Computed values

compound & system & functional & remark & segregation energy from the film's middle (negative if favorable) [eV per Sr] \\
\hline
unsupported 6-cation-layer (111) slab cleaved from ferroelectric o-ZrO$_{2}$ (Pca21) & polar axis c, with 1 × (OH⁻ added on the positive face and H⁺ added on the negative face), doped with 1 Sr for Zr and 1 O vacancy per 46 Å² cell, dopants in the outermost cation layer at the polarization's positive face & r2SCAN+rVV10 & this method missed its lab check; includes a lasting rearrangement of the host; the doped film is only metastable with the dopants in the middle & -2.880 \\